Calculated properties

## gaseous InFCl2, name: dichlorofluoroindium
binary-encounter-Bethe (BEB) theory on G0W0 levels//ωB97X-D3(BJ) results
remark: not checked against measurements
electron energy at which the ionization cross section peaks: 83 eV